Relaxed structures from a DFT study of an ordered monolayer of the amine C4H11N (R-NH2 → RNH2*, R = butyl) on bare hexagonal La2O3(0001)

They can include metastable forms, forms that only their symmetry keeps from distorting, and reference structures, such as a clean host or a free molecule. Many lattices were held, and may come from another functional. Learned potentials proposed many of the starting structures, and made any amorphous part.

A slab (8 C, 22 H, 12 La, 2 N and 18 O atoms), relaxed in rev-vdW-DF2 with the first 15 atoms held:
62
Lattice="-5.893 -3.4023 0 0 -6.8046 0 0 0 36" pbc="T T F"
O -1.966 -5.671 1
O -3.93 -2.269 1
O -0.001 -2.269 1
La -3.93 -4.537 1.603
La -0.001 -4.537 1.603
La -1.965 -1.135 1.603
O -3.931 -6.804 3.106
O -0.002 -6.804 3.106
O -1.966 -3.402 3.106
La -1.969 -5.674 4.585
La -3.933 -2.271 4.585
La -0.005 -2.271 4.585
O -3.933 -4.539 5.241
O -0.004 -4.539 5.241
O -1.968 -1.137 5.241
O -1.993 -5.663 7.017
O -3.936 -2.303 7.017
O -5.871 -5.65 7.06
La -1.989 -7.939 7.684
La -3.911 -4.534 7.712
La -0.006 -4.548 7.689
O -3.921 -6.942 9.174
O -0.121 -6.707 9.212
O -1.886 -3.362 9.155
La -0.048 -2.277 10.582
La -3.946 -9.037 10.746
La -1.941 -5.712 10.74
O -3.956 -4.555 11.047
O -5.891 -7.853 11.421
O -1.959 -1.167 11.404
H -3.012 -4.285 13.052
H -1.365 -4.11 13.129
H -5.32 -8.746 13.271
H -4.995 -4.813 13.427
N -2.143 -4.737 13.368
H -0.582 -0.457 13.405
N -4.709 -2.724 13.545
C -5.486 -3.932 13.892
H -4.108 -2.421 14.315
H -2.447 -7.166 14.551
H -3.947 -6.26 14.605
C -2.179 -5.047 14.796
C -2.951 -6.334 15.073
H -5.878 -6.349 15.179
H -1.14 -5.153 15.152
H -1.499 -2.065 15.191
C -5.647 -4.208 15.39
H -2.616 -4.222 15.4
C -0.507 -2.108 15.675
H -0.272 -6.769 15.878
H -4.649 -4.254 15.862
H -4.854 -7.91 16.425
H -3.315 -1.99 16.466
C -3.095 -6.624 16.567
C -3.848 -7.92 16.87
H -2.093 -6.657 17.031
H -3.607 -5.774 17.051
C -0.666 -2.413 17.166
H -1.203 -3.362 17.329
H -5.583 -5.897 17.666
H -1.229 -1.622 17.682
H -3.965 -8.082 17.954

A slab (8 C, 22 H, 12 La, 2 N and 18 O atoms), relaxed in rev-vdW-DF2 with the first 15 atoms held:
62
Lattice="-5.893 -3.4023 0 0 -6.8046 0 0 0 36" pbc="T T F"
O -1.966 -5.671 1
O -3.93 -2.269 1
O -0.001 -2.269 1
La -3.93 -4.537 1.603
La -0.001 -4.537 1.603
La -1.965 -1.135 1.603
O -3.931 -6.804 3.106
O -0.002 -6.804 3.106
O -1.966 -3.402 3.106
La -1.969 -5.674 4.585
La -3.933 -2.271 4.585
La -0.005 -2.271 4.585
O -3.933 -4.539 5.241
O -0.004 -4.539 5.241
O -1.968 -1.137 5.241
O -1.97 -5.671 7.017
O -3.929 -2.272 7.018
O -0.008 -2.271 7.055
La -5.892 -7.96 7.69
La -1.98 -7.928 7.691
La -3.925 -4.534 7.694
O -3.916 -6.811 9.169
O -0.01 -6.775 9.163
O -1.992 -3.428 9.195
La -0.009 -2.278 10.591
La -1.935 -5.674 10.718
La -3.903 -2.265 10.743
O -5.871 -7.913 11.321
O -4.01 -4.54 11.332
O -1.929 -1.161 11.285
H -3.375 -5.271 13.024
H -5.257 -8.619 13.398
N -2.537 -5.772 13.367
H -4.773 -3.382 13.36
H -2.762 -6.768 13.467
H -0.607 -3.871 13.608
N -4.509 -9.255 13.705
H -2.17 -3.141 13.907
C -1.411 -3.805 14.363
C -2 -5.192 14.596
H -5.103 -5.506 14.771
H -0.7 -1.163 14.87
H -1.213 -5.864 14.973
C -4.37 -9.277 15.171
H -2.633 -8.017 15.343
H -4.156 -7.14 15.37
H -2.757 -5.137 15.407
H -3.799 -3.372 15.446
C -0.092 -1.91 15.406
H -5.346 -9.378 15.686
C -3.662 -8.054 15.733
C -0.88 -3.19 15.655
H -0.244 -3.922 16.179
H -5.633 -4.857 16.346
H -1.715 -2.988 16.347
C -3.642 -8.051 17.264
H -1.833 -6.853 17.512
H -4.681 -8.05 17.644
H -3.339 -5.91 17.564
H -3.197 -2.192 17.627
C -2.879 -6.868 17.86
H -2.868 -6.908 18.96

A slab (8 C, 22 H, 12 La, 2 N and 18 O atoms), relaxed in rev-vdW-DF2 with the first 15 atoms held:
62
Lattice="-5.893 -3.4023 0 0 -6.8046 0 0 0 36" pbc="T T F"
O -1.966 -5.671 1
O -3.93 -2.269 1
O -0.001 -2.269 1
La -3.93 -4.537 1.603
La -0.001 -4.537 1.603
La -1.965 -1.135 1.603
O -3.931 -6.804 3.106
O -0.002 -6.804 3.106
O -1.966 -3.402 3.106
La -1.969 -5.674 4.585
La -3.933 -2.271 4.585
La -0.005 -2.271 4.585
O -3.933 -4.539 5.241
O -0.004 -4.539 5.241
O -1.968 -1.137 5.241
O -3.965 -9.056 7.029
O -1.937 -5.657 7.045
O -0.004 -2.305 7.022
La -3.94 -4.537 7.687
La -0.002 -4.532 7.714
La -1.965 -1.147 7.685
O -3.815 -6.74 9.185
O -5.873 -3.562 9.192
O -2.098 -3.314 9.175
La -2.011 -5.705 10.643
La -3.913 -2.295 10.687
La -0.016 -2.234 10.749
O -0.026 -4.566 10.991
O -1.976 -7.917 11.453
O -3.865 -4.521 11.454
H -4.655 -6.946 13.169
N -5.287 -6.152 13.344
H -3.474 -3.263 13.348
H -2.78 -1.764 13.323
H -4.71 -5.309 13.432
H -1.748 -4.299 13.678
N -3.6 -2.291 13.668
H -0.207 -5.112 13.947
C -0.91 -4.386 14.395
C -0.205 -3.038 14.528
H -0.941 -2.226 14.647
H -3.076 -6.082 14.965
C -3.722 -2.246 15.134
H -1.584 -6.997 15.169
H -5.515 -3.44 15.281
H -4.231 -8.117 15.427
H -4.021 -4.365 15.359
H -5.492 -6.448 15.459
C -2.198 -6.201 15.62
H -2.732 -2.216 15.631
C -1.413 -4.902 15.741
C -4.495 -3.429 15.697
H -2.032 -4.133 16.23
H -0.551 -5.048 16.413
H -2.552 -6.563 16.599
C -4.543 -3.419 17.228
H -4.89 -5.551 17.546
H -0.486 -1.181 17.452
H -4.97 -9.266 17.577
H -3.51 -3.443 17.624
C -5.34 -4.582 17.82
H -5.372 -4.528 18.919

A slab (8 C, 22 H, 12 La, 2 N and 18 O atoms), relaxed in rev-vdW-DF2 with the first 15 atoms held:
62
Lattice="-5.893 -3.4023 0 0 -6.8046 0 0 0 36" pbc="T T F"
O -1.966 -5.671 1
O -3.93 -2.269 1
O -0.001 -2.269 1
La -3.93 -4.537 1.603
La -0.001 -4.537 1.603
La -1.965 -1.135 1.603
O -3.931 -6.804 3.106
O -0.002 -6.804 3.106
O -1.966 -3.402 3.106
La -1.969 -5.674 4.585
La -3.933 -2.271 4.585
La -0.005 -2.271 4.585
O -3.933 -4.539 5.241
O -0.004 -4.539 5.241
O -1.968 -1.137 5.241
O -3.936 -9.072 7.013
O -0.006 -2.279 7.02
O -1.961 -5.666 7.054
La -5.88 -7.938 7.693
La -3.947 -4.531 7.69
La -1.969 -1.147 7.692
O -3.928 -6.806 9.175
O -5.865 -3.44 9.172
O -1.996 -3.358 9.193
La -1.98 -5.673 10.608
La -3.927 -2.299 10.746
La -0.014 -2.283 10.719
O -0.04 -4.562 11.284
O -1.952 -7.873 11.369
O -3.897 -4.564 11.365
H -4.553 -7.719 13.241
H -0.426 -1.084 13.295
N -3.889 -8.476 13.439
H -2.932 -8.113 13.361
N -5.82 -5.371 13.45
H -4.822 -5.142 13.533
H -1.556 -2.752 14.487
H -0.097 -3.712 14.606
C -0.465 -2.672 14.616
H -5.278 -9.403 14.672
C -4.197 -9.172 14.683
H -3.683 -3.348 14.67
C -3.847 -8.443 15.986
H -2.759 -8.258 16.021
H -4.315 -7.446 15.989
H -4.921 -5.285 16.012
C -0.126 -2.017 15.956
H -0.55 -0.994 15.975
H -1.693 -2.92 17.147
H -5.383 -9.392 17.166
C -4.289 -9.236 17.219
H -0.183 -3.809 17.165
H -3.849 -3.445 17.172
C -0.6 -2.789 17.187
C -0.206 -2.097 18.493
C -3.932 -8.587 18.555
H -5.005 -5.386 18.567
H -0.639 -1.084 18.551
H -4.395 -7.595 18.655
H -2.846 -1.649 18.66
H -4.276 -9.202 19.402
H -0.547 -2.659 19.375

A slab (8 C, 22 H, 16 La, 2 N and 24 O atoms), relaxed in rev-vdW-DF2 with the first 20 atoms held:
72
Lattice="3.9286 6.8046 0 -3.9286 6.8046 0 0 0 36" pbc="T T F"
O -0.001 4.536 1
O -1.966 7.938 1
O 1.963 7.938 1
O -0.001 11.341 1
La -0.001 2.267 1.603
La -1.965 5.67 1.603
La 1.963 5.67 1.603
La -0.001 9.072 1.603
O 1.962 3.402 3.106
O -0.002 6.805 3.106
O 3.926 6.805 3.106
O 1.962 10.207 3.106
La -0.005 4.533 4.585
La -1.969 7.936 4.585
La 1.96 7.936 4.585
La -0.005 11.338 4.585
O -0.004 2.265 5.241
O -1.969 5.668 5.241
O 1.96 5.668 5.241
O -0.004 9.07 5.241
O -0.007 4.537 7.022
O -1.965 7.934 7.037
O 1.957 7.938 7.021
O -0.001 11.336 7.037
La -0.008 2.268 7.685
La -1.965 5.665 7.699
La 1.957 5.67 7.685
La -0.001 9.066 7.698
O -1.937 3.379 9.159
O 1.928 3.426 9.208
O 0.028 6.786 9.16
O 3.892 6.829 9.207
La 0.007 4.53 10.659
La -1.988 7.923 10.736
La 1.971 7.934 10.66
La -0.025 11.325 10.736
O -1.947 5.659 11.288
O 0.017 9.063 11.292
O -0.036 2.29 11.384
O 1.93 5.691 11.383
H -3.083 5.633 13.212
H -1.12 9.032 13.211
N -1.897 8.398 13.447
N 0.068 11.802 13.445
H 1.156 2.128 13.463
H 3.121 5.532 13.462
H -0.618 6.048 13.715
H 1.347 9.451 13.712
H -1.509 3.93 14.271
H 0.455 7.333 14.272
C -0.438 6.745 14.557
C 1.527 10.146 14.554
C -1.641 7.669 14.691
C 0.324 11.071 14.688
H 0.972 4.386 14.87
H -2.536 7.069 14.928
H 2.938 7.788 14.866
H -0.571 10.47 14.924
H 0.006 2.261 15.596
H 1.971 5.665 15.595
H -1.486 8.347 15.56
H 0.479 11.747 15.559
C -0.906 1.662 15.734
C 1.059 5.065 15.736
C -0.165 5.97 15.845
C 1.798 9.37 15.842
H -1.057 5.371 16.104
H 0.907 8.771 16.099
H 1.2 4.45 16.639
H 3.162 7.849 16.636
H -0.026 6.679 16.682
H 1.936 10.079 16.68

A slab (8 C, 22 H, 16 La, 2 N and 24 O atoms), relaxed in rev-vdW-DF2 with the first 20 atoms held:
72
Lattice="-7.8573 0 0 0 -6.8046 0 0 0 36" pbc="T T F"
O -5.894 -5.671 1
O -1.966 -5.671 1
O -3.93 -2.268 1
O -0.001 -2.268 1
La -3.93 -4.537 1.603
La -0.001 -4.537 1.603
La -5.894 -1.135 1.603
La -1.965 -1.135 1.603
O -5.895 -3.402 3.106
O -1.966 -3.402 3.106
O -3.931 0 3.106
O -0.002 0 3.106
La -5.898 -5.674 4.585
La -1.969 -5.674 4.585
La -3.933 -2.271 4.585
La -0.005 -2.271 4.585
O -3.933 -4.539 5.241
O -0.004 -4.539 5.241
O -5.897 -1.137 5.241
O -1.969 -1.137 5.241
O -5.899 -5.668 7.038
O -1.969 -5.668 7.039
O -3.934 -2.274 7.019
O -0.007 -2.275 7.02
La -3.933 -4.532 7.698
La -0.004 -4.533 7.698
La -5.899 -1.141 7.684
La -1.97 -1.141 7.684
O -5.899 -3.363 9.155
O -1.975 -3.365 9.158
O -3.942 -0.046 9.208
O -0.012 -0.048 9.206
La -5.881 -5.685 10.734
La -1.954 -5.684 10.733
La -3.94 -2.258 10.659
La -0.011 -2.257 10.659
O -3.944 -4.518 11.288
O -0.014 -4.517 11.282
O -5.907 -1.175 11.384
O -1.978 -1.175 11.384
H -7.287 -5.48 13.202
H -3.353 -5.471 13.199
N -6.349 -5.834 13.44
N -2.417 -5.828 13.441
H -6.372 -0.055 13.463
H -2.443 -0.049 13.467
H -4.967 -3.541 13.695
H -1.034 -3.534 13.698
H -6.617 -3.263 14.256
H -2.686 -3.254 14.254
C -5.657 -3.735 14.539
C -1.726 -3.726 14.54
C -5.846 -5.239 14.68
C -1.917 -5.231 14.682
H -4.338 -1.327 14.831
H -0.411 -1.315 14.839
H -4.875 -5.706 14.917
H -0.947 -5.698 14.923
H -6.507 -5.444 15.551
H -2.581 -5.434 15.552
H -5.938 -1.106 15.571
H -2.015 -1.098 15.571
C -4.959 -1.59 15.705
C -1.036 -1.58 15.709
C -5.122 -3.102 15.823
C -1.196 -3.093 15.825
H -4.154 -3.569 16.08
H -0.228 -3.557 16.085
H -4.49 -1.153 16.601
H -0.572 -1.142 16.608
H -5.801 -3.336 16.664
H -1.877 -3.328 16.665

A slab (8 C, 22 H, 16 La, 2 N and 24 O atoms), relaxed in rev-vdW-DF2 with the first 20 atoms held:
72
Lattice="-7.8573 0 0 0 -6.8046 0 0 0 36" pbc="T T F"
O -5.894 -5.671 1
O -1.966 -5.671 1
O -3.93 -2.268 1
O -0.001 -2.268 1
La -3.93 -4.537 1.603
La -0.001 -4.537 1.603
La -5.894 -1.135 1.603
La -1.965 -1.135 1.603
O -5.895 -3.402 3.106
O -1.966 -3.402 3.106
O -3.931 0 3.106
O -0.002 0 3.106
La -5.898 -5.674 4.585
La -1.969 -5.674 4.585
La -3.933 -2.271 4.585
La -0.005 -2.271 4.585
O -3.933 -4.539 5.241
O -0.004 -4.539 5.241
O -5.897 -1.137 5.241
O -1.969 -1.137 5.241
O -5.899 -5.677 7.036
O -1.969 -5.657 7.046
O -3.94 -2.272 7.017
O 0 -2.279 7.023
La -7.849 -4.536 7.698
La -3.946 -4.528 7.694
La -5.899 -1.143 7.698
La -1.969 -1.14 7.676
O -5.888 -3.386 9.153
O -1.982 -3.347 9.174
O -0.04 -0.053 9.19
O -3.9 -0.038 9.204
La -1.976 -5.68 10.643
La -3.921 -2.262 10.678
La -0.019 -2.261 10.66
La -5.885 -5.67 10.792
O -3.909 -4.525 11.287
O -0.034 -4.529 11.252
O -5.901 -1.197 11.321
O -1.966 -1.119 11.408
H -7.267 -6.005 13.412
H -2.085 -0.532 13.367
H -6.027 -0.288 13.412
N -6.244 -6.09 13.462
H -1.184 -5.05 13.523
H -2.949 -5.046 13.684
H -5.12 -3.567 13.922
C -2.023 -5.411 14.169
H -6.848 -3.66 14.3
N -2.113 -0.066 14.289
C -5.754 -5.477 14.707
C -5.844 -3.957 14.664
H -4.708 -5.795 14.849
H -1.051 -2.886 14.831
H -1.322 -0.427 14.831
H -2.804 -2.88 15.001
H -4.806 -1.416 15.37
C -1.871 -4.758 15.538
C -1.875 -3.231 15.485
H -6.316 -5.844 15.59
H -6.574 -1.44 15.627
H -0.929 -5.111 16.006
C -5.595 -3.336 16.038
C -5.609 -1.812 16.014
H -2.688 -5.116 16.194
H -4.626 -3.694 16.431
H -6.362 -3.709 16.743
H -1.81 -1.492 16.812
C -1.743 -2.59 16.866
H -5.466 -1.385 17.02
H -0.783 -2.854 17.34
H -2.548 -2.935 17.537

A slab (8 C, 22 H, 20 La, 2 N and 30 O atoms), relaxed in rev-vdW-DF2 with the first 25 atoms held:
82
Lattice="-9.8216 3.4023 0 0 -6.8046 0 0 0 36" pbc="T T F"
O -1.966 -5.671 1
O -7.859 -2.269 1
O -3.93 -2.269 1
O -0.001 -2.269 1
O -5.894 1.134 1
La -3.93 -4.537 1.603
La -0.001 -4.537 1.603
La -5.894 -1.135 1.603
La -1.965 -1.135 1.603
La -7.858 2.267 1.603
O -5.895 -3.402 3.106
O -1.966 -3.402 3.106
O -7.859 0 3.106
O -3.931 0 3.106
O -0.002 0 3.106
La -1.969 -5.674 4.585
La -7.862 -2.271 4.585
La -3.933 -2.271 4.585
La -0.005 -2.271 4.585
La -5.898 1.131 4.585
O -3.933 -4.539 5.241
O -0.004 -4.539 5.241
O -5.897 -1.137 5.241
O -1.968 -1.137 5.241
O -7.861 2.265 5.241
O -1.975 -5.665 7.039
O -7.868 -2.277 7.046
O -3.931 -2.27 7.021
O -9.815 1.127 7.016
O -5.895 1.133 7.026
La -3.943 -4.529 7.691
La -0.01 -4.53 7.691
La -5.895 -1.136 7.685
La -1.955 -1.143 7.687
La -7.859 2.251 7.705
O -5.876 -3.381 9.159
O -1.965 -3.367 9.177
O -7.847 -0.011 9.187
O -3.928 -0.026 9.203
O -0.048 -0.026 9.173
La -1.963 -5.686 10.646
La -7.852 -2.262 10.62
La -3.934 -2.266 10.665
La -0.004 -2.271 10.769
La -5.87 1.111 10.76
O -0.002 -4.58 11.296
O -3.888 -4.519 11.305
O -7.861 2.312 11.294
O -5.906 -1.186 11.358
O -2.014 -1.109 11.405
H -1.144 -1.631 13.32
H -6.874 2.038 13.313
N -6.151 1.319 13.438
N -0.278 -2.156 13.51
H -3.606 0.398 13.47
H -8.497 -0.791 13.56
H -1.189 -4.025 13.66
H -6.619 0.477 13.781
H -4.589 -4.183 13.881
H -9.454 1.866 14.008
H -0.028 -6.111 14.316
C -0.524 -3.39 14.271
H -3.112 -2.054 14.309
C -5.062 1.735 14.332
H -7.307 -2.886 14.424
H -5.371 -1.071 14.436
C -9.042 -0.733 14.521
C -4.024 0.626 14.47
C -9.255 -2.145 15.06
C -4.581 -0.658 15.09
H -3.188 1.001 15.091
H -1.038 -3.204 15.237
H -8.413 -0.154 15.228
H -5.432 -4.785 15.341
C -7.934 -2.864 15.333
C -3.508 -1.725 15.284
H -8.086 -3.903 15.669
H -3.9 -2.614 15.803
H -2.66 -1.335 15.873
H -0.041 -5.514 15.983
H -7.354 -2.346 16.115
H -5.056 -0.418 16.061

A slab (8 C, 22 H, 20 La, 2 N and 30 O atoms), relaxed in rev-vdW-DF2 with the first 25 atoms held:
82
Lattice="-9.8216 3.4023 0 0 -6.8046 0 0 0 36" pbc="T T F"
O -1.966 -5.671 1
O -7.859 -2.269 1
O -3.93 -2.269 1
O -0.001 -2.269 1
O -5.894 1.134 1
La -3.93 -4.537 1.603
La -0.001 -4.537 1.603
La -5.894 -1.135 1.603
La -1.965 -1.135 1.603
La -7.858 2.267 1.603
O -5.895 -3.402 3.106
O -1.966 -3.402 3.106
O -7.859 0 3.106
O -3.931 0 3.106
O -0.002 0 3.106
La -1.969 -5.674 4.585
La -7.862 -2.271 4.585
La -3.933 -2.271 4.585
La -0.005 -2.271 4.585
La -5.898 1.131 4.585
O -3.933 -4.539 5.241
O -0.004 -4.539 5.241
O -5.897 -1.137 5.241
O -1.968 -1.137 5.241
O -7.861 2.265 5.241
O -1.976 -5.665 7.021
O -7.857 -2.273 7.034
O -3.935 -2.278 7.041
O -9.82 1.146 7.027
O -5.897 1.12 7.03
La -3.945 -4.551 7.706
La -0.006 -4.53 7.677
La -5.896 -1.141 7.702
La -1.971 -1.125 7.678
La -7.845 2.263 7.697
O -0.03 -6.772 9.19
O -5.909 -3.418 9.162
O -1.925 -3.397 9.185
O -7.918 -0.016 9.189
O -3.886 -0.022 9.176
La -1.949 -5.68 10.687
La -7.874 -2.264 10.662
La -3.918 -2.264 10.656
La -0.02 -2.271 10.657
La -5.901 1.136 10.811
O -3.891 -4.518 11.278
O -5.896 -1.181 11.269
O -1.963 -1.136 11.342
O -7.918 2.294 11.32
O 0 -4.533 11.4
H -9.119 -0.481 13.179
H -3.956 -0.31 13.187
H -6.476 -4.544 13.549
N -6.006 1.351 13.489
H -6.701 0.661 13.828
H -4.102 -4.691 13.882
H -1.912 -1.75 13.936
H -8.994 0.977 13.945
N -8.771 -0.021 14.04
C -4.086 -0.012 14.244
C -4.776 1.345 14.299
H -2.062 0.714 14.413
H -9.327 -2.648 14.571
H -4.74 -0.78 14.702
H -6.975 -2.054 14.908
C -2.725 -0.002 14.936
C -2.068 -1.38 14.964
H -0.762 -3.941 15.087
C -9.481 -0.583 15.2
H -4.973 1.607 15.358
H -2.701 -2.109 15.499
C -9.072 -2.032 15.457
H -1.092 -1.351 15.472
H -7.607 2.397 15.706
C -7.595 -2.221 15.808
H -2.836 0.384 15.967
H -9.228 0.023 16.089
H -9.695 -2.417 16.286
C -7.315 -3.601 16.401
H -7.293 -1.44 16.532
H -6.248 -3.736 16.638
H -7.885 -3.75 17.333

A slab (8 C, 22 H, 20 La, 2 N and 30 O atoms), relaxed in rev-vdW-DF2 with the first 25 atoms held:
82
Lattice="-9.8216 3.4023 0 0 -6.8046 0 0 0 36" pbc="T T F"
O -1.966 -5.671 1
O -7.859 -2.269 1
O -3.93 -2.269 1
O -0.001 -2.269 1
O -5.894 1.134 1
La -3.93 -4.537 1.603
La -0.001 -4.537 1.603
La -5.894 -1.135 1.603
La -1.965 -1.135 1.603
La -7.858 2.267 1.603
O -5.895 -3.402 3.106
O -1.966 -3.402 3.106
O -7.859 0 3.106
O -3.931 0 3.106
O -0.002 0 3.106
La -1.969 -5.674 4.585
La -7.862 -2.271 4.585
La -3.933 -2.271 4.585
La -0.005 -2.271 4.585
La -5.898 1.131 4.585
O -3.933 -4.539 5.241
O -0.004 -4.539 5.241
O -5.897 -1.137 5.241
O -1.968 -1.137 5.241
O -7.861 2.265 5.241
O -1.98 -5.672 7.031
O -7.862 -2.285 7.031
O -3.925 -2.272 7.03
O -9.814 1.138 7.023
O -5.906 1.14 7.029
La -3.943 -4.538 7.688
La -0.005 -4.535 7.688
La -5.898 -1.133 7.686
La -1.954 -1.14 7.689
La -7.865 2.262 7.71
O -0.044 -6.777 9.163
O -5.866 -3.37 9.173
O -1.933 -3.4 9.18
O -7.86 -0.067 9.191
O -3.959 -0.015 9.186
La -1.954 -5.677 10.642
La -3.948 -2.26 10.644
La -7.861 -2.25 10.649
La -0.026 -2.282 10.777
La -5.874 1.14 10.756
O -7.87 2.287 11.241
O -3.882 -4.515 11.306
O -2.017 -1.116 11.333
O -0.007 -4.59 11.38
O -5.901 -1.18 11.393
H -5.005 -3.39 13.433
H -1.141 -3.093 13.411
H -5.965 -0.088 13.408
N -0.324 -2.48 13.506
N -5.989 0.938 13.464
H -8.766 -3.656 13.552
H -6.93 1.231 13.743
H -1.434 -0.753 13.8
H -9.418 0.344 13.938
H -3.98 1.215 13.952
C -0.647 -1.308 14.339
H -3.941 -1.239 14.39
C -4.967 1.484 14.367
H -0.49 -5.354 14.505
C -5.073 -3.807 14.455
H -7.836 -1.402 14.5
C -9.248 2.985 14.535
H -6.071 -3.527 14.842
H -2.997 -3.494 14.968
C -9.609 -2.48 15.177
H -8.503 2.46 15.169
C -3.994 -3.192 15.345
H -1.057 -1.594 15.329
C -4.094 -1.671 15.393
C -8.386 -1.601 15.437
H -5.026 1.052 15.387
H -5.091 -1.357 15.744
H -8.665 -0.634 15.887
H -0.329 -6.055 16.125
H -7.683 -2.092 16.13
H -3.346 -1.224 16.066
H -4.073 -3.61 16.366
